r²SCAN gives LiAlNb2O6 (space group Pmm2) (at 2 GPa) a d_max from Li to its first coordination shell of 2.245 Å and a ΔV/V of -1.777 %. GGA-PBE gives H4 Li3 Na1 (space group #47) (ε_biax = -1.5% in the (100) plane) a d_max from Li to its first coordination shell of 2.180 Å and a (100) out-of-plane strain of 0.325 %. GGA-PBEsol predicts that lithium niobate (space group #14) (under uniaxial strain of -0.75% in the [100] direction) has a d_max from Li to its first coordination shell of 2.250 Å and an avg. transverse strain ε_T of 0.177 %. GGA-PBEsol gives Co2 Li3 Ni1 O6 (space group #12) (ε_biax = +0.8% in the (001) plane) a d_max from Li to its first coordination shell of 2.250 Å and a (001) out-of-plane strain of -0.639 %. GGA-PBE gives Ag1 Ge1 Li1 S3 (space group #4) (ε_biax = +1% in the (001) plane) a d_max from Li to its first coordination shell of 2.541 Å and a (001) out-of-plane strain of -0.909 %. GGA-PBEsol gives LiHfZr2 (space group Pmm2) (+1.5% uniaxial strain along [001]) a d_max from Li to its first coordination shell of 3.250 Å and an avg. transverse strain ε_T of -0.468 %. GGA-PBE gives Li1 O6 Rb1 Ta2 (space group #38) (ε_biax = -2% in the (001) plane) a d_max from Li to its first coordination shell of 1.927 Å and a (001) out-of-plane strain of 1.754 %. r²SCAN predicts that wurtz-stannite Li2CdSnS4 (ε_biax = -1.5% in the (010) plane) has a d_max from Li to its first coordination shell of 2.451 Å and a (010) out-of-plane strain of 1.495 %. GGA-PBEsol predicts that lithium metagermanate (space group #36) (ε_biax = -0.8% in the (001) plane) has a d_max from Li to its first coordination shell of 2.108 Å and a (001) out-of-plane strain of 0.578 %. GGA-PBEsol predicts that Al1 Ga1 Li2 O4 (space group #12) (ε_biax = -3% in the (010) plane) has a d_max from Li to its first coordination shell of 2.099 Å and a (010) out-of-plane strain of 1.236 %. GGA-PBE gives monoclinic Li2ZrO3 (space group C2/c) (-1.5% biaxial strain in the (001) plane) a d_max from Li to its first coordination shell of 2.376 Å and a (001) out-of-plane strain of 0.615 %. r²SCAN gives Au2 Ge2 Li1 Na1 (space group #44) (ε_biax = +0.8% in the (100) plane) a d_max from Li to its first coordination shell of 3.711 Å and a (100) out-of-plane strain of -0.823 %. GGA-PBE gives Cu1 Li2 O8 W2 (space group #2) (under uniaxial strain of -1.5% in the [100] direction) a d_max from Li to its first coordination shell of 2.209 Å and an avg. transverse strain ε_T of 0.228 %. GGA-PBEsol predicts that Cu1 Li1 O2 (space group #12) (at 5 GPa) has a d_max from Li to its first coordination shell of 2.076 Å and a ΔV/V of -5.713 %. LDA gives LiFeNbO4 (space group Imma) (+1.2% uniaxial strain along [100]) a d_max from Li to its first coordination shell of 1.985 Å and an avg. transverse strain ε_T of -0.366 %. GGA-PBE gives Cu2 Li1 Na1 O4 (space group #2) (ε_biax = +1% in the (010) plane) a d_max from Li to its first coordination shell of 2.438 Å and a (010) out-of-plane strain of -0.724 %.